We ran r2SCAN+rVV10 on ZrHfC₂ in P4/mmm, No. 123 and found that its volumetric mass density is 9.60 g/cc, its energy relative to competing phases is 5 meV/atom, its cohesive energy Ec is 8.09 eV atom⁻¹ and its DOS(EF) is 0.12 per eV per atom.